Computed values

When an ordered monolayer of the carboxylic acid C13H10O2 (R-COOH → RCOO* + ½ H2, R = biphenyl-4-yl) on bare Pt(111) is calculated with optB88-vdW on rev-vdW-DF2 geometries (remark: this kind of calculation missed its lab check), the packing density with the lowest energy per molecule among 3.75, 4.28 and 5 is 5.00 molecules/nm².
We ran r²SCAN+rVV10 on rev-vdW-DF2 geometries on an ordered monolayer of the silanetriol C10H7F17O3Si (O-H* + R-Si(OH)3 → O-Si(OH)2R* + H2O, R = 1H,1H,2H,2H-perfluorodecyl) on 4H-SiC (0001) bearing a single OH on each uppermost Si atom (remark: this kind of calculation missed its lab check; on the hexagonally stacked one of this polytype's two terraces; the silanes aren't cross-linked; at one density or more, the reference surface relaxed to a lower form) and found that its packing density with the lowest energy per molecule among 2.44, 3.05 and 3.49 is 2.44 molecules/nm².
When an ordered monolayer of the carboxylic acid C13H26O2 (R-COOH → RCOO* + H*, R = dodecyl, H* on a surface anion) on wurtzite ZnO, clean (10-10) surface is calculated with rev-vdW-DF2 (remark: this kind of calculation missed its lab check), the packing density with the lowest energy per molecule among 2.98, 3.98 and 4.47 is 2.98 molecules/nm².
We ran optB88-vdW on rev-vdW-DF2 geometries on an ordered monolayer of the thiol C6H6S (R-SH → RS* + H*, R = phenyl, H* on a surface anion) on bare rutile GeO2(110) (remark: this kind of calculation missed its lab check; sensitive to the slab's thickness; at one density or more, not every molecule is bonded to the surface; at one density or more, protons moved, so the layer isn't quite the equation's product) and found that its packing density with the lowest energy per molecule among 2.8, 3.74 and 4.2 is 2.80 molecules/nm².
When an ordered monolayer of the amine C12H27N (R-NH2 → RNH2*, R = dodecyl) on uncoated AlN(10-10) substrate is calculated with r²SCAN+rVV10 on rev-vdW-DF2 geometries (remark: this kind of calculation missed its lab check; at one density or more, protons moved, so the layer isn't quite the equation's product), the packing density with the lowest energy per molecule among 2.59, 3.24 and 4.32 is 2.59 molecules/nm².
When an ordered monolayer of the amine C18H39N (R-NH2 → RNH2*, R = octadecyl) on uncoated beta-Mo2N(001) is calculated with r²SCAN+rVV10 on rev-vdW-DF2 geometries (remark: this kind of calculation missed its lab check; r2SCAN+rVV10's magnetism here may be an artefact), the surface coverage giving the lowest energy per molecule, out of 3.69 and 5.54 is 3.69 molecules/nm².
We ran r²SCAN+rVV10 on rev-vdW-DF2 geometries on an ordered monolayer of the amine C6H7N (R-NH2 → RNH2*, R = phenyl) on uncoated GaN(10-10) substrate (remark: this kind of calculation missed its lab check; at one density or more, protons moved, so the layer isn't quite the equation's product) and found that its packing density with the lowest energy per molecule among 2.43, 3.04 and 4.06 is 3.04 molecules/nm².
We ran optB88-vdW on rev-vdW-DF2 geometries on an ordered monolayer of the phosphonic acid C7H9O3P (R-PO(OH)2 → RPO3H* + ½ H2, R = benzyl) on pristine (111) facet of Al (remark: this kind of calculation missed its lab check) and found that its packing density with the lowest energy per molecule among 3.63, 4.15 and 4.84 is 3.63 molecules/nm².
We ran optB88-vdW on rev-vdW-DF2 geometries on an ordered monolayer of the silanetriol C7H10O3Si (O-H* + R-Si(OH)3 → O-Si(OH)2R* + H2O, R = benzyl) on silanol-terminated alpha-quartz SiO2(0001) (9.7 OH nm⁻², all geminal) (remark: this kind of calculation missed its lab check; the silanes aren't cross-linked; at one density or more, includes a rearrangement of the surface) and found that its surface coverage giving the lowest energy per molecule, out of 3.25 and 4.87 is 4.87 molecules/nm².
When an ordered monolayer of the carboxylic acid C7H6O2 (R-COOH → RCOO* + H*, R = phenyl, H* on a surface anion) on bare rutile TiO2(110) is calculated with BEEF-vdW on rev-vdW-DF2 geometries (remark: this kind of calculation missed its lab check; sensitive to the slab's thickness; at one density or more, not every molecule is bonded to the surface; at one density or more, protons moved, so the layer isn't quite the equation's product), the packing density with the lowest energy per molecule among 2.61, 3.49 and 5.23 is 2.61 molecules/nm².
We ran rev-vdW-DF2 on an ordered monolayer of the thiol C6H6S (R-SH → RS* + H*, R = phenyl, H* on a surface anion) on clean hexagonal La2O3(0001) (remark: this kind of calculation missed its lab check; at one density or more, includes a rearrangement of the surface) and found that its packing density with the lowest energy per molecule among 2.99, 3.74 and 4.99 is 3.74 molecules/nm².
When an ordered monolayer of the thiol C11H25NS (R-SH → RS* + H*, R = 11-aminoundecyl, H* on a surface anion) on pristine m-WO3(001) is calculated with r²SCAN+rVV10 on rev-vdW-DF2 geometries (remark: this kind of calculation missed its lab check; at one density or more, protons moved, so the layer isn't quite the equation's product), the surface coverage giving the lowest energy per molecule, out of 1.84 and 3.69 is 3.69 molecules/nm².
When an ordered monolayer of the thiol C2H6S (R-SH → RS* + ½ H2, R = ethyl) on uncoated NiAl(110) substrate is calculated with BEEF-vdW on rev-vdW-DF2 geometries (remark: this kind of calculation missed its lab check), the surface coverage giving the lowest energy per molecule, out of 3.46 and 4.33 is 3.46 molecules/nm².
When an ordered monolayer of the phosphonic acid C12H27O3P (R-PO(OH)2 → RPO3H* + H*, R = dodecyl, H* on a surface anion) on uncoated beta-Ga2O3(010) is calculated with r²SCAN+rVV10 on rev-vdW-DF2 geometries (remark: this kind of calculation missed its lab check; at one density or more, protons moved, so the layer isn't quite the equation's product; at one density or more, includes a rearrangement of the surface), the packing density with the lowest energy per molecule among 1.46, 2.91 and 4.37 is 1.46 molecules/nm².
When an ordered monolayer of the phosphonic acid C6H7O3P (R-PO(OH)2 → RPO3H* + ½ H2, R = phenyl) on pristine (111) facet of Rh is calculated with optB88-vdW on rev-vdW-DF2 geometries (remark: this kind of calculation missed its lab check), the packing density with the lowest energy per molecule among 3.22, 4.02 and 4.6 is 4.02 molecules/nm².
We ran rev-vdW-DF2 on an ordered monolayer of the silanetriol C6H3F5O3Si (O-H* + R-Si(OH)3 → O-Si(OH)2R* + H2O, R = pentafluorophenyl) on OH-covered (0001) face of α-Al2O3 bearing 15.3 bridging OH groups per square nanometre (remark: this kind of calculation missed its lab check; the silanes aren't cross-linked) and found that its surface coverage giving the lowest energy per molecule, out of 2.56 and 3.41 is 2.56 molecules/nm².
When an ordered monolayer of the carboxylic acid C11H5F17O2 (R-COOH → RCOO* + ½ H2, R = 1H,1H,2H,2H-perfluorodecyl) on bare RuAl(110) is calculated with r²SCAN+rVV10 on rev-vdW-DF2 geometries (remark: this kind of calculation missed its lab check; r2SCAN+rVV10's magnetism here may be an artefact), the packing density with the lowest energy per molecule among 2.28, 2.66 and 3.19 is 2.66 molecules/nm².
We ran optB88-vdW on rev-vdW-DF2 geometries on an ordered monolayer of the thiol C12H23F3S (R-SH → RS* + ½ H2, R = 12,12,12-trifluorododecyl) on bare Ni(111) (remark: this kind of calculation missed its lab check) and found that its packing density with the lowest energy per molecule among 3.21, 3.85 and 4.81 is 3.21 molecules/nm².
We ran optB88-vdW on rev-vdW-DF2 geometries on an ordered monolayer of the sulfonic acid C4H10O3S (R-SO3H → RSO3* + ½ H2, R = butyl) on bare Ta(110) (remark: this kind of calculation missed its lab check) and found that its packing density with the lowest energy per molecule among 3.72, 4.35 and 5.21 is 3.72 molecules/nm².
We ran r²SCAN+rVV10 on rev-vdW-DF2 geometries on an ordered monolayer of C6H6O (R-OH → RO* + ½ H2, R = phenyl) on pristine (111) facet of Au (remark: this kind of calculation missed its lab check; without the herringbone reconstruction) and found that its packing density with the lowest energy per molecule among 3.43, 3.92 and 4.58 is 3.43 molecules/nm².
We ran optB88-vdW on rev-vdW-DF2 geometries on an ordered monolayer of the carboxylic acid C9H18O2 (R-COOH → RCOO* + ½ H2, R = octyl) on pristine (0001) facet of Ti (remark: this kind of calculation missed its lab check; r2SCAN+rVV10's magnetism here may be an artefact; at one density or more, a carboxylate has bent over, and binds through its carbon too; at one density or more, without spin, though the layer may be magnetic) and found that its packing density with the lowest energy per molecule among 3.85, 4.49 and 5.39 is 4.49 molecules/nm².
When an ordered monolayer of the carboxylic acid C5H10O2 (R-COOH → RCOO* + ½ H2, R = butyl) on pristine (110) facet of Cu is calculated with optB88-vdW on rev-vdW-DF2 geometries (remark: this kind of calculation missed its lab check), the packing density with the lowest energy per molecule among 3.72, 4.46 and 5.58 is 4.46 molecules/nm².
When an ordered monolayer of the alkyne C8H6 (Ge-H* + R-C≡CH → Ge-CH=CHR*, R = phenyl) on H-terminated Ge(111) (one H per surface Ge atom) is calculated with BEEF-vdW on rev-vdW-DF2 geometries (remark: this kind of calculation missed its lab check), the surface coverage giving the lowest energy per molecule, out of 3.61 and 4.81 is 3.61 molecules/nm².
When an ordered monolayer of the phosphonic acid C10H6F17O3P (R-PO(OH)2 → RPO3H* + H*, R = 1H,1H,2H,2H-perfluorodecyl, H* on a surface anion) on bare MgO(100) is calculated with r²SCAN+rVV10 on rev-vdW-DF2 geometries (remark: this kind of calculation missed its lab check; at one density or more, protons moved, so the layer isn't quite the equation's product; at one density or more, the molecules pull a cation off the surface, and may etch it), the packing density with the lowest energy per molecule among 2.84, 3.25 and 3.79 is 3.79 molecules/nm².
We ran BEEF-vdW on rev-vdW-DF2 geometries on an ordered monolayer of the carboxylic acid C9H18O2 (R-COOH → RCOO* + ½ H2, R = octyl) on pristine (110) facet of Nb (remark: this kind of calculation missed its lab check; at one density or more, a carboxylate has bent over, and binds through its carbon too) and found that its packing density with the lowest energy per molecule among 3.72, 4.34 and 5.21 is 3.72 molecules/nm².